First-principles data

1. α-quartz SiO2(0001) with 9.7 × 10¹⁴ F atoms/cm², etch step (*O)SiF3 + CF4(g) → *OCF3 + SiF4(g) (CF4 breaking the last Si-O back bond; once the site has reacted with 1 HF), simulation cell of 1.44 nm²: HSE06-D3(BJ)//r2SCAN+rVV10 (remark: not checked against measurements) energy change on adsorption of the intact reactant (negative if bound) -0.13 eV, E(separated products) − E(separated reactants) 0.23 eV, energy of reaction from infinitely separated reactants to surface-bound products prior to desorption 0.02 eV, desorption energy E_des of the volatile product 0.21 eV
2. Si(110), with one H on each top Si atom, etch step H2O2(g) → H2O (near the surface, with no covalent bond to it) + O (on the site's own Si and its neighbour Si), with the surface's Si-Si (the named bond) parted (the first reaction of H2O2 near the Si-Si chain bond of (*Si)(*SiH)2SiH), 1.25 nm² cell: rev-vdW-DF2//r2SCAN+rVV10 (remark: not checked against measurements) energy change on adsorption of the intact reactant (negative if bound) -0.18 eV, ΔE (separated reactants → product) -4.51 eV
3. hydroxylated monoclinic HfO2(001), with 7.6 bridging OH per nm², reaction O-TaCl4* + H2O → O-TaCl3(OH)* + HCl (co-reactant's ligand exchange; following O-H* + TaCl5 → O-TaCl4* + HCl; the grafted Ta is bonded to two O of the surface), 1.06 nm² cell: RPBE//r2SCAN+rVV10 (remark: not checked against measurements) energy change on reactant adsorption (adsorbed minus separated) -0.51 eV, overall reaction energy at the most favourable site found (isolated reactants → isolated products) -0.30 eV
4. fluorinated α-Al2O3(0001) with 10.2 F/nm², ligand transfer F* + BBr3 → Br* + BFBr2, which hands Br to a top Al atom (originally bonded to 2 O and 2 F), surface area of 1.37 nm² per cell: r2SCAN+rVV10 (remark: not checked against measurements; the starting site has a lower form) energy of adsorption before the reaction step (negative if bound) -0.57 eV, E_rxn, isolated reactants to isolated products -0.49 eV, energy change from the separated reactants to the products as adsorbed, desorption not included -0.99 eV, desorption energy of the product molecule 0.49 eV
5. chlorine-covered germanium (110) surface, reaction GeCl2(g) + Cl* → GeCl3* (insertion in a surface bond) at a surface Ge atom, A = 1.36 nm² per surface cell: r2SCAN+rVV10 (remark: not checked against measurements; includes the strain of a crowded layer) energy of adsorption before reaction, with negative values for bound states -0.46 eV, reaction energy ΔE, separated reactants → product 0.52 eV